DFT results

Within r2SCAN+rVV10, Mo(CO)6 adsorbed on a full inhibitor layer of butylphosphonic acid (bound by BuPO3H2 → PC4H10O3* + ½ H2; 5.6 per nm²), less one molecule per cell, on bare TiN(100) (1.78 nm² cell) (remark: its electronic state is in doubt) is found to have a shortest distance from the molecule's C to an inhibitor's H of 2.66 angstrom, a height of the precursor Mo atom above the topmost heavy atom of the undisturbed layer of 2.1 angstrom and a net Bader charge of the adsorbed molecule of -0.02 e. Within transition-state theory on r2SCAN+rVV10, the reaction WOCl4 → WOCl3* + Cl* at a full inhibitor layer of (dimethylamino)trimethylsilane (bound by SiMe3(NMe2) → SiC5H14N* + ½ H2; 2.0 per nm²), less one molecule per cell, on bare W(110) surface (1.48 nm² cell, gas at 10 Pa) (remark: not checked against measurements; an upper limit; with estimated vibrations) is found to have a log10 of the reaction probability per surface collision at 400 °C of 0.0. Within transition-state theory on rev-vdW-DF2//r2SCAN+rVV10, the reaction O-[C3H9Si]* + LaCp3 → O-La(C5H5)2* + [C3H9Si]C5H5 (LaCp3 = tris(cyclopentadienyl)lanthanum) at a full inhibitor layer of (dimethylamino)trimethylsilane (bound by SiMe3(NMe2) + H* → SiC3H9* + C2H7N; 2.5 per nm²) on OH-terminated amorphous HfO₂ (6.7 OH nm⁻²) (1.19 nm² cell, gas at 10 Pa) (remark: not checked against measurements; one patch of a glass that a learned potential made; with estimated vibrations) is found to have a log k (base 10, k in s⁻¹) for the surface reaction from the adsorbed state at 250 °C of -17.5. The reaction O-[C10H23Si]* + HfCp(NMe2)3 → O-Hf(C5H5)(NMe2)2* + [C10H23Si]NMe2 (HfCp(NMe2)3 = (cyclopentadienyl)tris(dimethylamido)hafnium) at a full inhibitor layer of (dimethylamino)dimethyl(octyl)silane (bound by SiMe2(nOct)(NMe2) + H* → SiC10H23* + C2H7N; 2.8 per nm²) on OH-terminated amorphous SiO₂ (4.1 OH nm⁻²) (1.45 nm² cell, gas at 10 Pa) was studied in transition-state theory on rev-vdW-DF2//r2SCAN+rVV10 (remark: not checked against measurements; a higher saddle may lie on the way; a spectator ligand has slipped on or left its metal; an unconfirmed saddle; one patch of a glass that a learned potential made; the separated products may be too high; the slab has a lower form; with estimated vibrations), where its log10 of the net rate per site in s⁻¹ at 150 °C, ignoring competing reactions equals -41.4, its log10 of the net rate per site in s⁻¹ at 250 °C, ignoring competing reactions equals -34.4 and its log10 of the net rate per site in s⁻¹ at 350 °C, ignoring competing reactions equals -29.7. The reaction [C5H4N]* + Ru(PhEt)(Et-chd) → [C5H4N]Ru(PhEt)* + Et-chd (Ru(PhEt)(Et-chd) = (1-ethyl-1,4-cyclohexadiene)(ethylbenzene)ruthenium) at a full inhibitor layer of pyridine (bound by pyridine → C5H4N* + ½ H2; 4.7 per nm²) on bare Cu(111) surface (1.48 nm² cell) was studied in rev-vdW-DF2//r2SCAN+rVV10 (remark: not checked against measurements; a surface atom is drawn up, over an unknown barrier; from a constrained structure, not a true saddle), where its transition-state level, with the zero of energy at the separated reactants equals 2.98 eV and its surface reaction barrier starting from the adsorbed state equals 3.58 eV. Within transition-state theory on optB88-vdW//r2SCAN+rVV10, the reaction Ru(acac)3 → C15H20O6Ru* + H* (by C-H scission; Ru(acac)3 = tris(acetylacetonato)ruthenium) at a full inhibitor layer of (dimethylamino)trimethylsilane (bound by SiMe3(NMe2) → SiC5H14N* + ½ H2; 1.9 per nm²) on bare Ru(0001) (1.57 nm² cell, gas at 10 Pa) (remark: not checked against measurements; an unconfirmed saddle; the inhibitors move aside, over an unknown barrier; with estimated vibrations) is found to have an Arrhenius activation energy of the surface reaction starting from the adsorbed state at 250 °C of 0.77 eV, a log k (base 10, k in s⁻¹) for the surface reaction from the adsorbed state at 250 °C of 1.6, a log10 of the back-reaction rate constant in s⁻¹ at 250 °C of 6.0 and a log10 of the reaction probability per surface collision at 250 °C of -7.4.